Calculated properties

r²SCAN + spin-orbit coupling predicts that MgSiAsP (Cc) has a Seebeck coefficient S (undoped, DOS scattering, 900 K) of -774 μV/K.